Calculated properties

## Pb0.875V0.125O in P4/nmm, random solid solution
r2SCAN+rVV10 results
volume: 19.2 Å³ per atom

## AgMgAsO4 in I-4, substitutional molybdenum impurity at the arsenic site
r2SCAN with HSE06 band edges results
remark: further charges may be stable
no. of unpaired electrons for defect charge +1: 0.00
no. of unpaired electrons for defect charge 0: 1

## PbTe3 in P4/mmm, (001) face, terminated by a half-occupied layer of PbTe, with 2 Te beneath
r2SCAN+rVV10 results
outward relaxation of surface Pb atoms relative to the slab center: -0.18 Å
outward relaxation of surface Te atoms relative to the slab center: -0.31 Å

## ordered AlSb0.125As0.875 in F-43m, (100) face, terminated by a half-occupied layer of Al, with SbAs3 beneath, from the bulk band edges
HSE results
valence band maximum below the vacuum level: 5.49 eV

## MgO in Fm-3m, magnesium divacancy
HSE results
pair binding energy (positive means attraction) for V_Mg⁻ + V_Mg⁻ ⇌ (V_Mg-V_Mg)²⁻: 0.57 eV
pair binding energy (positive means attraction) for V_Mg²⁻ + V_Mg⁻ ⇌ (V_Mg-V_Mg)³⁻: -0.40 eV

## Ag2PdF4 in I4/mmm, (101) face, AgF2-terminated, with Pd beneath
r²SCAN results
calculated electronic band gap of the surface: 1.94 eV

## La3BCCl3 in P21/m, (10-1) surface, ending in Cl over Cl and La
r²SCAN results
surface formation energy: 0.35 J/m2

## YBiO3 in Pnma, (001) surface, ending in 2 O over O
r²SCAN results
surface formation energy: 0.90 J/m2